Simulation summary

[derived from HSE06 under pressure (with r²SCAN's cells and pressures)] orthorhombic ordered K2Mg0.5Zn0.5Sn in Pmma: magnitude of the derivative of the HSE06 energy gap with respect to ln V = 0.19 eV
[derived from HSE06 under pressure (with r²SCAN's cells and pressures)] orthorhombic K2MgSn in Cmcm: magnitude of the derivative of the HSE06 energy gap with respect to ln V = 2.37 eV
[derived from HSE06 under pressure (with r²SCAN+rVV10's cells and pressures)] Rb2AgIrCl6 in Fm-3m: magnitude of the derivative of the HSE06 energy gap with respect to ln V = 0.49 eV